compound  symmetry  case  functional  remark  calculated band-gap energy [eV]
YIr2O6  P-31m  -  r²SCAN  not the ground state; doubtful: the gap is so narrow that the bands may be crossed or inverted  0.02
Zr2NiZn3  -  (10-10) film, about 9 Å thick (on the ordered crystal's own axes)  HSE12  -  0.00
GaSiO3  P-31m  (11-20) surface, 7.0 Å film  HSEsol  -  4.63
BiMnO4  Cmmm, orthorhombic  (010) surface plane, d_slab = 6.7 Å  r²SCAN+rVV10  -  0.00
MoTa5  Cmmm, orthorhombic  (010) surface plane, d_slab = 6.9 Å  N12  -  0.00
CuNi  R-3m, rhombohedral  -  HSE  -  0.00
PbClBr  Pnma, orthorhombic  -  HISS  -  4.77
Au3AgIn5  I-4m2  (100) surface, 6.9 Å film  r²SCAN  -  0.00